According to HISS, an O vacancy in amorphous InGaZnO4 (cooled at 270 K/ps) (remark: a learned potential made the glass; not checked against measurements) has a standard deviation over samples of the long-range migration barrier from the deepest site, charge +2 of 0.38 eV.

According to HISS, hydrogen interstitial (H_i) in amorphous Ga-Zn oxide with Ga:Zn = 2:1 (remark: a learned potential made the glass; the activation energy is too high, to judge by measurements) has a standard deviation over samples of the long-range migration barrier from the deepest site, charge +1 of 0.18 eV.

At the HSE06 (relaxed in HSE06) level, H_i in a-In-Ga-Zn-O (In:Ga:Zn = 1:3:6) (remark: a learned potential made the glass; the activation energy is too high, to judge by measurements) shows a standard deviation over samples of the long-range migration barrier from the deepest site, charge +1 of 0.08 eV.

At the HSE06 (relaxed in HSE06) level, vacant O site in amorphous In–Zn oxide (In:Zn = 2:1) (remark: a learned potential made the glass; not checked against measurements) shows a standard deviation over samples of the long-range migration barrier from the deepest site, charge +2 of 0.19 eV.

At the HSE06 (relaxed in HSE06) level, vacant O site in amorphous Ga–Zn oxide (Ga:Zn = 1:1) (remark: a learned potential made the glass; not checked against measurements) shows a standard deviation over samples of the long-range migration barrier from the deepest site, charge +2 of 0.23 eV.

At the HSE06 level, vacant O site in amorphous In–Zn oxide (In:Zn = 1:3) (remark: a learned potential made the glass; not checked against measurements) shows a standard deviation over samples of the long-range migration barrier from the deepest site, charge +2 of 0.23 eV.

According to HSE06, vacant O site in amorphous In–Ga–Zn oxide (In:Ga:Zn = 4:2:3) (remark: a learned potential made the glass; not checked against measurements) has a standard deviation over samples of the long-range migration barrier from the deepest site, charge +2 of 0.19 eV.

At the HSE06 (relaxed in HSE06) level, hydrogen interstitial (H_i) in amorphous In-Ga oxide with In:Ga = 2:1 (remark: a learned potential made the glass; the activation energy is too high, to judge by measurements) shows a standard deviation over samples of the long-range migration barrier from the deepest site, charge +1 of 0.13 eV.

According to DD-PBE0, hydrogen interstitial (H_i) in amorphous In-Ga oxide with In:Ga = 1:2 (remark: a learned potential made the glass; the activation energy is too high, to judge by measurements) has a standard deviation over samples of the long-range migration barrier from the deepest site, charge +1 of 0.21 eV.

At the HISS level, vacant O site in amorphous Ga–Zn oxide (Ga:Zn = 1:5) (remark: a learned potential made the glass; not checked against measurements) shows a standard deviation over samples of the long-range migration barrier from the deepest site, charge +2 of 0.11 eV.

At the HISS level, hydrogen interstitial (H_i) in amorphous In-Ga oxide with In:Ga = 3:1 (remark: a learned potential made the glass; the activation energy is too high, to judge by measurements) shows a standard deviation over samples of the long-range migration barrier from the deepest site, charge +1 of 0.18 eV.

At the HSE06 (relaxed in HSE06) level, H_i in a-In-Ga-Zn-O (In:Ga:Zn = 3:2:1) (remark: a learned potential made the glass; the activation energy is too high, to judge by measurements) shows a standard deviation over samples of the long-range migration barrier from the deepest site, charge +1 of 0.17 eV.

At the HISS level, vacant O site in amorphous In–Ga–Zn oxide (In:Ga:Zn = 5:1:6) (remark: a learned potential made the glass; not checked against measurements) shows a standard deviation over samples of the long-range migration barrier from the deepest site, charge +2 of 0.17 eV.

According to HSE06 (relaxed in HSE06), vacant O site in amorphous In–Ga–Zn oxide (In:Ga:Zn = 3:1:2) (remark: a learned potential made the glass; not checked against measurements) has a standard deviation over samples of the long-range migration barrier from the deepest site, charge +2 of 0.19 eV.

At the r²SCAN level, vacant O site in amorphous In–Ga–Zn oxide (In:Ga:Zn = 1:3:2) (remark: a learned potential made the glass; not checked against measurements) shows a standard deviation over samples of the long-range migration barrier from the deepest site, charge +2 of 0.20 eV.

At the r²SCAN level, vacant O site in amorphous Ga–Zn oxide (Ga:Zn = 1:2) (remark: a learned potential made the glass; not checked against measurements) shows a standard deviation over samples of the long-range migration barrier from the deepest site, charge +2 of 0.25 eV.

At the HSE06 level, H_i in a-In-Ga-Zn-O (In:Ga:Zn = 1:1:4) (remark: a learned potential made the glass; the activation energy is too high, to judge by measurements) shows a standard deviation over samples of the long-range migration barrier from the deepest site, charge +1 of 0.12 eV.